Computed values

We ran rev-vdW-DF2 on the dissociation step *Co(CH2CCH2)(CO) → *Co(CO) + *CH2CCH2 on the (0001) facet of Co (remark: this method puts whole depositions too far uphill; a ligand is bound by another atom than usual; the program warned about an electronic state) and found that its surface reaction energy ΔE, each adsorbate in its own cell is 0.64 eV.